Calculated properties

Neutral antisite Si on the Mg sublattice (Si_Mg) in NiMgSi3 [I4mm] (25 atoms/cell) was studied in PBEsol, where its average DOS within approximately ±0.4 eV of the Fermi level equals 0.319 states/eV per atom.

A neutral Se vacancy in Rb2Sc2Bi2Se [I4/mmm] (35-atom cell) was studied in r2SCAN, where its average DOS within approximately ±0.4 eV of the Fermi level equals 0.303 states/eV per atom.

Within PBEsol, a substitutional Zr impurity at the Sr site (Zr_Sr) in Ga3Pd2Sr [P6/mmm] (x_Zr = 25%) is found to have an average DOS within approximately ±0.4 eV of the Fermi level of 0.469 states/eV per atom.

Within BEEF-vdW, a substitutional Sn impurity at the Ga site (Sn_Ga) in GaZnMn2 [P4/mmm] (site fraction 1/8) is found to have an average DOS within approximately ±0.4 eV of the Fermi level of 0.627 states/eV per atom, a spin polarisation in the vicinity of the Fermi level of -40.52 %, a net spin magnetisation per cell of 45.56 μ_B and a maximum atom-resolved spin moment of 2.915 μ_B.

Within rev-vdW-DF2, NbTiPb2O6 [P4/mmm] is found to have an average DOS within approximately ±0.4 eV of the Fermi level of 0.271 states/eV per atom.

Within HSE03, Cu4Pt3 [R3] is found to have an average DOS within approximately ±0.4 eV of the Fermi level of 0.473 states/eV per atom.

Within r2SCAN, SnRhIrSc3 [I4/mmm] is found to have an average DOS within approximately ±0.4 eV of the Fermi level of 0.454 states/eV per atom and a mixing enthalpy with respect to P4/mmm Sc3Ir2Sn and P4/mmm Sc3Rh2Sn of -6.123 meV/atom.

Within r2SCAN, a substitutional Zn impurity at the Cu site (Zn_Cu) in BiCuAu5 [P4/mmm] (site fraction 1/4) is found to have an average DOS within approximately ±0.4 eV of the Fermi level of 0.345 states/eV per atom.

Within HSE06, neutral antisite Rh on the Ir sublattice (Rh_Ir) in PtRhIr2 [P4/mmm] (32 atoms/cell) is found to have an average DOS within approximately ±0.4 eV of the Fermi level of 1.015 states/eV per atom.

Within SOGGA, AlZrMg14 [Amm2] is found to have an average DOS within approximately ±0.4 eV of the Fermi level of 0.473 states/eV per atom.

Within vdW-DF-cx, Sb substituting for V in C15 TaV2 [Fd-3m] (1 in 16) is found to have an average DOS within approximately ±0.4 eV of the Fermi level of 0.967 states/eV per atom.

Within r2SCAN+D3(BJ)-ATM, a neutral interstitial N atom (N_i) in WTa8 [I4/mmm] (27 atoms/cell) is found to have an average DOS within approximately ±0.4 eV of the Fermi level of 0.969 states/eV per atom.

Within r2SCAN, a substitutional Fe impurity at the Cu site (Fe_Cu) in ordered ZrCuSiAs0.5P0.5 [P4mm] (site fraction 1/8) is found to have an average DOS within approximately ±0.4 eV of the Fermi level of 0.208 states/eV per atom, a spin polarisation in the vicinity of the Fermi level of -19.11 %, a net spin magnetisation per cell of 2.537 μ_B and a maximum atom-resolved spin moment of 2.285 μ_B.

Ni substituting for Pd in CaPdPtGe2 [I-4m2] (1 in 5) was studied in r2SCAN, where its average DOS within approximately ±0.4 eV of the Fermi level equals 0.480 states/eV per atom.

Within PBEsol, NbFeP [Pnma] is found to have an average DOS within approximately ±0.4 eV of the Fermi level of 0.500 states/eV per atom, a Voigt–Reuss–Hill shear modulus of 151.6 GPa, a Young's modulus E in the Hill approximation of 383.3 GPa, a polycrystalline Poisson's ratio ν (Hill average) of 0.265, a polycrystalline longitudinal sound velocity of 7.686 km s⁻¹ and a v_t (polycrystal) of 4.348 km s⁻¹.

Within TM, a neutral Fe-site vacancy (V_Fe) (site 1 of 4) in Fe15Si [Pm-3m] (32 atoms/cell) is found to have an average DOS within approximately ±0.4 eV of the Fermi level of 0.815 states/eV per atom, a spin polarisation in the vicinity of the Fermi level of -0.53 %, a net spin magnetisation per cell of 68.03 μ_B and a maximum atom-resolved spin moment of 2.557 μ_B.

Within BLYP, In substituting for Ag in Ba3Pd7Ag2 [C2/m] (1 in 6) is found to have an average DOS within approximately ±0.4 eV of the Fermi level of 0.306 states/eV per atom.

Within PBEsol, Se substituting for As in InB3P2As2 [Amm2] (1 in 18) is found to have an average DOS within approximately ±0.4 eV of the Fermi level of 0.130 states/eV per atom.

A substitutional Sn impurity at the Cr site (Sn_Cr) in L12-ordered Pt3Cr (site fraction 1/8) was studied in HSEsol, where its average DOS within approximately ±0.4 eV of the Fermi level equals 0.720 states/eV per atom, its spin polarisation in the vicinity of the Fermi level equals 31.89 % and its maximum atom-resolved spin moment equals 3.461 μ_B.

Within r2SCAN+SOC, PbPd2Sc2 [P4/mbm] is found to have an average DOS within approximately ±0.4 eV of the Fermi level of 0.527 states/eV per atom.

TiZrCN [P4mm] was studied in r2SCAN, where its average DOS within approximately ±0.4 eV of the Fermi level equals 0.251 states/eV per atom.

RuCoNi [I4mm] was studied in SOGGA11, where its average DOS within approximately ±0.4 eV of the Fermi level equals 1.539 states/eV per atom, its spin polarisation in the vicinity of the Fermi level equals -5.11 % and its maximum atom-resolved spin moment equals 0.589 μ_B.

ZnAuNi2 [P4/mmm] was studied in r2SCAN, where its average DOS within approximately ±0.4 eV of the Fermi level equals 0.725 states/eV per atom, its spin polarisation in the vicinity of the Fermi level equals -56.68 % and its maximum atom-resolved spin moment equals 0.390 μ_B.

A substitutional Ba impurity at the Ca site (Ba_Ca) in CoCa2C [I-42d] (site fraction 1/12) was studied in r2SCAN+SOC, where its average DOS within approximately ±0.4 eV of the Fermi level equals 0.588 states/eV per atom.

A neutral Se-on-Sn antisite in a sheet of TaSn2Se6 (27-atom cell) was studied in r2SCAN, where its average DOS within approximately ±0.4 eV of the Fermi level equals 0.277 states/eV per atom.

A substitutional Ta impurity at the Zr site (Ta_Zr) in Ni4CrZr [F-43m] (site fraction 1/4) was studied in HSE06 (remark: not the ground state), where its average DOS within approximately ±0.4 eV of the Fermi level equals 0.461 states/eV per atom, its spin polarisation in the vicinity of the Fermi level equals -11.45 %, its net spin magnetisation per cell equals 24.87 μ_B and its maximum atom-resolved spin moment equals 3.851 μ_B.

Hf substituting for Y in YPdZn [P31m] (1 in 9) was studied in HSE06, where its average DOS within approximately ±0.4 eV of the Fermi level equals 0.564 states/eV per atom.

A neutral Au-site vacancy (V_Au) (site 2 of 2) in SnAgAu6 [P-6m2] (24 atoms/cell) was studied in r2SCAN+SOC (remark: doubtful), where its average DOS within approximately ±0.4 eV of the Fermi level equals 0.283 states/eV per atom.

Within PBEsol, a neutral Al-site vacancy (V_Al) (site 1 of 2) in Al3NiRh2Zr2Hf [Cm] (27 atoms/cell) is found to have an average DOS within approximately ±0.4 eV of the Fermi level of 0.583 states/eV per atom.

Within BEEF-vdW, neutral antisite Zr on the Pd sublattice (Zr_Pd) (site 1 of 5) in Pd12Zr3Sc [P4/mmm] (32 atoms/cell) is found to have an average DOS within approximately ±0.4 eV of the Fermi level of 0.347 states/eV per atom.

Sn7Rh5 [I4mm] was studied in rev-vdW-DF2, where its average DOS within approximately ±0.4 eV of the Fermi level equals 0.441 states/eV per atom.

Y8Si3PTe4 [R-3m] was studied in PBEsol, where its average DOS within approximately ±0.4 eV of the Fermi level equals 0.237 states/eV per atom.